Crystal & Symmetry & Method & Result \\
\hline
Al$_{3}$CrO$_{6}$ & R32 & r2SCAN+U & theoretical minimum direct band gap 4.03 eV \\
SmNi2Zn & R-3m & PBE & mean atomic volume 16 Å³ per atom \\
Mn$_{2}$TiNbO$_{6}$ & R3 & r2SCAN & E$_{f}$ -2.6 eV per atom \\
CeCo2P2 & I4/mmm & PBEsol & log10 of the Kondo temperature T$_{K}$ in K 3.6; P(4f⁰) for Ce (Kondo model) 37 %; 4f hybridization strength averaged over the 3 eV below the Fermi level 146 meV \\
Mn$_{6}$Pd$_{6}$Ge$_{5}$ & P-62m & r2SCAN & net magnetic moment μ 1.4 μB per atom \\
alpha-LiAlO2 & R-3m & PBE0 & theoretical bandgap energy 9.2 eV \\
Mg9B2N8 & P63/mmc & r2SCANh & E$_{f}$ -1.0 eV per atom \\
FeClF2 & P4/mmm & r2SCAN+U & density ρ 3.05 g/cm3; formation energy with respect to competing phases 65 meV/atom \\